DFT results

r²SCAN+rVV10 run on polar orthorhombic (Pca21) HfO2 with Sc on 6.25% of the cation sites and P on 6.25% of the cation sites, stress-free, one quasi-random Hf28Sc2P2O64 cell, single domain, axis 1 the long one and 3 along the polarization as counted from fluorite (remark: not checked against measurements) finished: piezoelectric stress coefficient e33 = -1.42 C m⁻², piezoelectric stress coefficient e31 = -1.41 C m⁻², piezoelectric stress coefficient e32 = -1.66 C m⁻², piezoelectric stress coefficient e15 = -0.31 C m⁻², piezoelectric stress coefficient e24 = 0.80 C m⁻²
DFT (LDA) run on Ga-substituted wurtzite Zn₀.₆₇Mg₀.₃₃O (cation-site fraction 8.33%) with compensating cation vacancies (cation-site fraction 4.17%), fully relaxed, single Zn₂₆Mg₁₆Ga₄O₄₈ SQS, single domain (remark: not checked against measurements) finished: piezoelectric stress coefficient e33 = 1.86 C m⁻², piezoelectric stress coefficient e31 = -0.62 C m⁻², piezoelectric stress coefficient e15 = -0.45 C m⁻², clamped-film piezoelectric coefficient e31,f = -1.91 C m⁻²
DFT (LDA) run on Ca-doped polar orthorhombic Hf₀.₇₅Zr₀.₂₅O₂ (Pca2₁) with Ca on 6.25% of cation sites and charge-compensating vacancies on 3.12% of O sites, zero external stress, one Hf₂₃Zr₇Ca₂O₆₂ SQS supercell, one domain, index 1 for the long axis and 3 for the polar axis, pointing along P relative to fluorite (remark: not checked against measurements) finished: piezoelectric stress coefficient e33 = -1.29 C m⁻², piezoelectric stress coefficient e31 = -0.65 C m⁻², piezoelectric stress coefficient e32 = -1.39 C m⁻², piezoelectric stress coefficient e15 = -0.06 C m⁻², piezoelectric stress coefficient e24 = 0.64 C m⁻²
r²SCAN+rVV10 run on Pca2₁ Hf₀.₅Zr₀.₅O₂ with Y on 3.12% and P on 3.12% of the cation sites, zero external stress, one Hf₁₅Zr₁₅YPO₆₄ SQS supercell, one domain, index 1 for the long axis and 3 for the polar axis, pointing along P relative to fluorite (remark: not checked against measurements) finished: piezoelectric stress coefficient e33 = -1.33 C m⁻², piezoelectric stress coefficient e31 = -1.62 C m⁻², piezoelectric stress coefficient e32 = -1.55 C m⁻², piezoelectric stress coefficient e15 = -0.18 C m⁻², piezoelectric stress coefficient e24 = 0.67 C m⁻²
DFT-PBEsol run on wurtzite GaN co-doped with Be (25% of cation sites) and Ge (25% of cation sites), fully relaxed, single Ga₂₄Be₁₂Ge₁₂N₄₈ SQS, single domain (remark: not checked against measurements) finished: piezoelectric stress coefficient e33 = 0.55 C m⁻², piezoelectric stress coefficient e31 = -0.29 C m⁻², piezoelectric stress coefficient e15 = -0.19 C m⁻², clamped-film piezoelectric coefficient e31,f = -0.41 C m⁻²
DFT (LDA) run on Sc-doped polar orthorhombic ZrO₂ (Pca2₁) with Sc on 12.5% of cation sites and charge-compensating vacancies on 3.12% of O sites, single-domain (001) epitaxial film at +2% in-plane biaxial strain, single Zr₂₈Sc₄O₆₂ SQS, 1 ∥ long axis, 3 ∥ polarization defined relative to the fluorite phase (remark: not checked against measurements) finished: piezoelectric stress coefficient e33 = -1.50 C m⁻², piezoelectric stress coefficient e31 = -0.15 C m⁻², piezoelectric stress coefficient e32 = -1.17 C m⁻², piezoelectric stress coefficient e15 = -0.09 C m⁻², piezoelectric stress coefficient e24 = 0.68 C m⁻²
r²SCAN+rVV10 run on Tm-doped polar orthorhombic Hf₀.₅Zr₀.₅O₂ (Pca2₁) with Tm on 6.25% of cation sites and charge-compensating vacancies on 1.56% of O sites, zero external stress, one Hf₁₅Zr₁₅Tm₂O₆₃ SQS supercell, one domain, index 1 for the long axis and 3 for the polar axis, pointing along P relative to fluorite (remark: not checked against measurements) finished: piezoelectric stress coefficient e33 = -1.39 C m⁻², piezoelectric stress coefficient e31 = -1.26 C m⁻², piezoelectric stress coefficient e32 = -1.55 C m⁻², piezoelectric stress coefficient e15 = -0.18 C m⁻², piezoelectric stress coefficient e24 = 0.66 C m⁻²
DFT-PBEsol run on Pca2₁ Hf₀.₅Zr₀.₅O₂ with La on 12.5% and Mo on 6.25% of the cation sites, zero external stress, one Hf₁₃Zr₁₃La₄Mo₂O₆₄ SQS supercell, one domain, index 1 for the long axis and 3 for the polar axis, pointing along P relative to fluorite (remark: not checked against measurements) finished: piezoelectric stress coefficient e33 = -1.71 C m⁻², piezoelectric stress coefficient e31 = -1.99 C m⁻², piezoelectric stress coefficient e32 = -1.25 C m⁻², piezoelectric stress coefficient e15 = -0.17 C m⁻², piezoelectric stress coefficient e24 = 0.72 C m⁻²